DFT results

compound	symmetry	method	remark	result
monoclinic Cu3SbS3	P2_1/c, No. 14	r2SCAN shifted to the HSE06 gap	-	refractive index at long wavelengths 2.92; electronic permittivity 8.55; refractive index at 589 nm 3.36; birefringence at long wavelengths 0.192; birefringence at 589 nm 0.289; onset of direct absorption at 1 per μm 2.07 eV
monoclinic CeAgP4O12	P2_1/c, No. 14	r2SCAN+U	-	energy above hull 0.0 meV/atom; density 3.87 g/cm³
monoclinic MnNi2Zn2	C2/m, No. 12	DFT-r2SCAN	-	states at the Fermi level 0.40 per eV per atom
orthorhombic WNi6Pt5	Immm, No. 71	DFT-r2SCAN	-	formation energy -0.12 eV/atom
La2ScSn2	Immm	DFT-r2SCAN	-	volume 30.8 Å³/atom
cubic La12Ru6Bi	Im-3, No. 204	DFT-r2SCAN	-	plasma frequency 2.00 eV; rms Fermi velocity 2.08 ×10⁵ m/s; resistivity times mean free path 28.5 ×10⁻¹⁶ Ω m²
monoclinic Tl2AgTaS4	P2_1/c, No. 14	r2SCAN+rVV10	-	hole mass (at 7° from c) 0.44 m_e; hole mass (at 7° from the normal to the bc plane) 2.2 m_e; hole mass (along b) 3.1 m_e
V2B3	Cmcm	DFT-r2SCAN	-	unscreened plasma energy of free electrons 4.62 eV; least unscreened plasma energy over polarisations 4.10 eV; sunlight absorbed by an opaque piece 41 %; daylight through a 10 nm film 22 %; width of hyperbolic range 0.00 eV; mean interband ε2 from 800 to 2500 nm 35
rhombohedral RbScO2	R-3m, No. 166	r2SCAN + spin-orbit coupling	-	valence spin splitting 0.00 meV; valence spin splitting coefficient α 0.00 eV Å; conduction spin splitting 0.00 meV; conduction spin splitting coefficient α 0.00 eV Å
La2Mg5	Ibam	DFT-r2SCAN	-	interband ε2 (3 eV) 6.7; interband ε2 (5 eV) 4.4
orthorhombic InGa4Te7	Pmn2_1, No. 31	r2SCAN+rVV10	-	formation energy -0.32 eV/atom
LaNi3Ga2	P6/mmm	DFT-r2SCAN	-	interband ε2 (3 eV) 12; interband ε2 (5 eV) 8.1
tetragonal Ti2VPd9	P4/mmm, No. 123	DFT-r2SCAN	-	formation energy -0.53 eV/atom
orthorhombic TaNb2Pt3	Pmma, No. 51	DFT-r2SCAN	metallic, and in good metals electrons carry most of the heat	bulk over shear modulus 2.02; longitudinal sound speed 5.08 km/s; transverse sound speed 2.77 km/s; mean sound speed 3.09 km/s; Debye temperature 364 K; minimum lattice thermal conductivity 0.92 W/(m K)
orthorhombic HfNb11	Cmmm, No. 65	DFT-r2SCAN	-	permittivity at 633 nm (ε1) -4.6; permittivity at 633 nm (ε2) 15
trigonal Hf3TiC2Sb2	P3m1, No. 156	DFT-r2SCAN	-	mean Bader charge (Hf) 1.68 e; mean Bader charge (Ti) 1.51 e; mean Bader charge (C) -2.23 e; mean Bader charge (Sb) -1.05 e